Calculated properties

We ran HSE06 on the Nb_Hf–O_i center in monoclinic hafnia (charge 0, spin 1/2, about C1 symmetry, nucleus: Hf with 8 O at 2.06 to 2.34 Å, 2.11 Å from the atom with the most spin) (remark: this charge is never the stable one; the isotropic part lacks core polarization) and found that its isotropic hyperfine coupling constant of ¹⁷⁷Hf is -27.0 MHz and its axial part (A∥ − A_iso)/2 of the ¹⁷⁷Hf hyperfine tensor is -0.61 MHz.